Computed values

CsRuOsO6 (space group Imma) | r2SCAN | electron occupation of the 5p subshell per cesium atom: 6.0 | occupied Cs 5p band center relative to the Fermi level: -7.49 eV | electron occupation of the 4d subshell per ruthenium atom: 5.7 | occupied Ru 4d band center relative to the Fermi level: -4.38 eV | electron occupation of the 5d subshell per osmium atom: 5.0 | occupied Os 5d band center relative to the Fermi level: -5.65 eV
Y8CoGa3 (space group P63mc) | r2SCAN | electron occupation of the 4d subshell per yttrium atom: 2.0 | occupied Y 4d band center relative to the Fermi level: -1.55 eV | electron occupation of the 3d subshell per cobalt atom: 7.8 | occupied Co 3d band center relative to the Fermi level: -1.78 eV | electron occupation of the 4s subshell per gallium atom: 1.2 | occupied Ga 4s band center relative to the Fermi level: -6.34 eV